isolated neutral Ag–Pt atom pair, lowest electronic state found, spin-unrestricted / scalar-relativistic r2SCAN (remark: spin-contaminated, so the true ground state's may differ) / number of unpaired electrons (nα − nβ) at r = 0.45 Å: 1 / number of unpaired electrons (nα − nβ) at r = 0.5 Å: 1 / number of unpaired electrons (nα − nβ) at r = 1.2 Å: 1 / number of unpaired electrons (nα − nβ) at r = 1.3 Å: 1
isolated neutral K–Se atom pair, lowest electronic state found, spin-unrestricted / scalar-relativistic r2SCAN / number of unpaired electrons (nα − nβ) at r = 0.5 Å: 3 / number of unpaired electrons (nα − nβ) at r = 0.6 Å: 3 / number of unpaired electrons (nα − nβ) at r = 0.7 Å: 3 / number of unpaired electrons (nα − nβ) at r = 0.8 Å: 1 / number of unpaired electrons (nα − nβ) at r = 0.9 Å: 1 / number of unpaired electrons (nα − nβ) at r = 1 Å: 1
isolated neutral Ni–Sr atom pair, lowest electronic state found, spin-unrestricted / scalar-relativistic Hartree-Fock (remark: unlike r2SCAN's) / number of unpaired electrons (nα − nβ) at r = 1.8 Å: 2 / number of unpaired electrons (nα − nβ) at r = 2 Å: 2
an isolated pair of neutral Ge and Cs atoms, lowest electronic state found, spin-unrestricted / scalar-relativistic r2SCAN (remark: spin-contaminated, so the true ground state's may differ) / number of unpaired electrons (nα − nβ) at r = 0.5 Å: 1
isolated neutral H–Sr atom pair, lowest electronic state found, spin-unrestricted / scalar-relativistic r2SCAN / number of unpaired electrons (nα − nβ) at r = 1.4 Å: 1 / number of unpaired electrons (nα − nβ) at r = 1.5 Å: 1 / number of unpaired electrons (nα − nβ) at r = 1.6 Å: 1
an isolated pair of neutral Cr and Re atoms, lowest electronic state found, spin-unrestricted / scalar-relativistic r2SCAN / number of unpaired electrons (nα − nβ) at r = 1.3 Å: 1 / number of unpaired electrons (nα − nβ) at r = 1.4 Å: 1 / number of unpaired electrons (nα − nβ) at r = 1.5 Å: 1 / number of unpaired electrons (nα − nβ) at r = 1.6 Å: 1
an isolated pair of neutral Li and Tc atoms, lowest electronic state found, spin-unrestricted / scalar-relativistic r2SCAN / number of unpaired electrons (nα − nβ) at r = 1.5 Å: 4 / number of unpaired electrons (nα − nβ) at r = 1.6 Å: 4 / number of unpaired electrons (nα − nβ) at r = 1.8 Å: 4 / number of unpaired electrons (nα − nβ) at r = 2 Å: 4 / number of unpaired electrons (nα − nβ) at r = 2.2 Å: 4
isolated neutral Be–Ca atom pair, lowest electronic state found, spin-unrestricted / scalar-relativistic r2SCAN / number of unpaired electrons (nα − nβ) at r = 2.4 Å: 2 / number of unpaired electrons (nα − nβ) at r = 2.6 Å: 2